Calculated properties

According to HSE06, a (001) slab of orthorhombic Nb2Ni4O9 [Pbcn] (terminated by a half layer of Ni, with O beneath, from the bulk band edges) has an EA of 1.43 eV. According to r2SCAN with HSE06 band edges, carbon substituting for phosphorus in cobalt triphosphide [Im-3] (in the growth limit that most favours this defect) has an E_form at the VBM (q = 0) of 2.43 eV and an E_form at the VBM (q = -1) of 2.44 eV. At the r2SCAN+rVV10 with HSE06 band edges level, terbium substituting for silver in Al3AgAs2Te2 [P-4m2] (in the growth limit that most favours this defect) (remark: further charges may be stable) shows a formation energy with the Fermi level at midgap of 2.44 eV. According to r2SCAN+rVV10, ScPSe3S [P-1] has an atomic volume of 24.1 Å^3/atom. At the r2SCAN level, lanthanum aluminium oxide [I4/mcm] shows an energy above the convex hull of 0.0 meV atom⁻¹, a cohesive energy of 6.83 eV per atom and a density ρ of 6.52 g/cm^3. Experiment gives LaAlO3 (perovskite, R-3c) a density of 6.532 g/cm³ (from unit-cell volume). At the r2SCAN level, the (010) surface of Ruddlesden–Popper La4Co3O10 [P21/c] (ending in half a plane of O over O, pattern: 2 of 2 that end so) shows a vacuum work function of 4.50 eV. At the r2SCAN level, a neutral vacant rhodium site in zinc rhodate [Fd-3m] (rhodium-rich environment) shows a formation energy of 1.96 eV. At the r2SCAN with HSE06 band edges level, europium substituting for copper in AlCu2BSe4 [I-4] (Wyckoff position 2c at (0, 0.5, 0.25)) (remark: further charges may be stable) shows a number of unpaired electrons in the +1 charge state of 7 and a number of unpaired electrons in the 0 charge state of 8. According to RPA+ on HSE06's orbitals, H(i) diffusion in diamond-cubic elemental silicon (singly positive) has a three-dimensional diffusion barrier of 0.51 eV. At the r2SCAN level, a complex of germanium substituting for silicon and aluminum substituting for silicon in beta-trisilicon tetranitride shows a lowest energy found relative to the nearest-neighbour configuration for defects 3.89 Å apart in charge state -1 of -0.09 eV. At the r2SCAN level, a (010) slab of Ga3Zr2 [Fdd2] (Ga-terminated, with Zr beneath and, on the other side, Zr-terminated, with Ga beneath) shows an avg. surface energy γs of 1.91 J/m^2 and a tensile surface stress averaged over both faces and all in-plane directions of 1.7 N/m. At the r2SCAN+rVV10 with HSE06 band edges level, Mg on Li's site in LiTlS [P4/nmm] shows a (0/+1) CTL above the VBM of 1.51 eV and a (0/+1) CTL below the CBM of 0.00 eV. At the PBE0 level, Nb on Sn's site next to a vacancy of O in rutile SnO2 [P42/mnm] shows an association energy (Nb(Sn)^{+1} + Va(O)^{+2} -> (Nb(Sn)–Va(O))^{+3}, isolated defects minus complex) of -0.57 eV and an association energy (Nb(Sn)^{+1} + Va(O)^{0} -> (Nb(Sn)–Va(O))^{+1}, isolated defects minus complex) of -0.22 eV. According to r2SCAN+rVV10 with HSE06 band edges, nickel substituting for scandium in ScAsS3 [Pnma] (in the growth limit that most favours this defect) has a formation energy with the Fermi level at midgap of 0.87 eV. At the r2SCAN level, a neutral vacant yttrium site in Al2YGe2 [P-3m1] (yttrium-rich environment) shows a formation energy of 2.11 eV. According to r2SCAN, a (001) slab of monoclinic copper(II) niobate (O-terminated, with 2 O beneath) has an out-of-plane displacement of outer oxygen atoms (positive away from the slab centre) of 0.83 angstrom. At the r2SCAN with HSE06 band edges level, S vacancy in Sr2YAg5S6 [C2/m] (site 4i at 0.16 0 0.11, in the growth that favours it most) shows an E_form at the VBM (q = +2) of 0.44 eV, an E_form at the VBM (q = +1) of 1.14 eV, an E_form at the VBM (q = 0) of 1.50 eV, an E_form at the VBM (q = -1) of 3.78 eV and an E_form at the VBM (q = -2) of 6.20 eV. At the r2SCAN with HSE06 band edges level, interstitial O in SrZnO2 [Pnma] shows a zero-phonon transition energy for hole capture by the q = -2 defect of 2.36 eV, a relaxation energy E_rel (hole capture, initial charge -2) of 1.00 eV, an average phonon energy for hole capture in charge state -2 of 33 meV, a Huang–Rhys factor S (lower bound, hole capture, q = -2) of 30.2, a classical barrier for nonradiative hole capture in charge state -2 of 0.46 eV and an emission peak energy for radiative hole capture in charge state -2 of 1.36 eV. At the r2SCAN+U level, the (121) surface of Mg3VO4 [P2/c] (ending in Mg3VO4 over Mg3VO4) shows an empty surface state depth below EC of 1.37 eV and an isotropic part of the surface stress tensor (positive for tension) of 3.1 N/m. At the r2SCAN with HSE06 band edges level, potassium substituting for barium in NbAlBaO5 [C2/c] (remark: further charges may be stable) shows a number of unpaired electrons in the 0 charge state of 1 and a number of unpaired electrons in the -1 charge state of 0.00. According to r2SCAN, a (11-21) slab of InCuHo [P-62m] (terminated by 2 Cu, with 2 Ho beneath) has a vacuum work function of 3.52 eV. At the r2SCAN level, the (110) surface of Li4SeO5 [C2/c] (ending in Li over O, from the bulk band edges) shows an EA of 2.52 eV. At the r2SCAN+rVV10 level, AsSeBr [P21/m] shows a distance between the nearest arsenic and selenium atoms of 2.49 angstrom and a distance between the nearest arsenic and bromine atoms of 2.83 angstrom. According to r2SCAN, the interchange of one Sb atom and one Sr atom in SrSbF5 [Pbcm] (charge: 0) has an energy required to interchange two atoms on nearby lattice sites of 1.08 eV.